First-principles data

1. InGaAl2N4 (I-4), neutral Ga-on-In antisite, 32-atom simulation cell: HSE06@PBE computed widest gap in the density of states around EF 3.164 eV, computed occupied-unoccupied gap 3.164 eV
2. In3GaP4 (Amm2), neutral P vacancy (next to 1 Ga and 3 In), 32-atom cell, from the pure elements: PET-OMAD-S (machine-learned potential) E_f 2.07 eV
3. VMnAlB2 (Amm2), (0 1 0)-oriented surface, 5.8 Å slab: SevenNet-0 (machine-learned potential) surface energy γ 2.70 J m⁻²
4. zirconium titanate (ZrTiO4) (Pmn21), (1 0 0)-oriented surface, 7.8 Å slab: MACE-MPA-0 (machine-learned potential) surface energy γ 0.49 J m⁻²
5. InSn (Pm-3m), Zn incorporated on the In sublattice, substituted fraction x = 1/16: r2SCAN meta-GGA (remark: doubtful) average DOS within approximately ±0.4 eV of the Fermi level 0.457 states/eV per atom
6. LiMnPO4 (I-4), (100) surface, 4.8 Å film: PET-OMat-S (machine-learned potential) surface energy γ 0.39 J m⁻²
7. PdNi (P-6m2): DFT (PBE) unit cell dimension a 2.709 Å, cell length c 4.228 Å, crystal density 10.21 g cm⁻³, mean NN distance 2.630 Å, minimum nearest-neighbour distance 2.630 Å
8. beta-tritin tetranitride (P63/m), (0001)-oriented surface, 5.2 Å slab: DFT (PBEsol) surface energy γ 1.72 J m⁻²
9. Bi4InSbTe9 (Cm), nanosheet, 2 layers thick: MACE-MPA-0+D3(BJ) (machine-learned potential) energy of cleavage 0.48 J m⁻²
10. Ti3WAl8 (Amm2), neutral vacancy on the Al sublattice (next to 8 Al, 2 Ti and 2 W), 36-atom simulation cell: r2SCAN meta-GGA average DOS within approximately ±0.4 eV of the Fermi level 0.459 states/eV per atom
11. monoclinic aluminum orthoniobate, (1 0 0)-oriented surface, 5.8 Å slab: vdW-DF-cx ionisation energy 7.52 eV
12. Mo3WPt6Au6 (I4mm): DFT (PBE) mean atomic volume 16.7 Å3/atom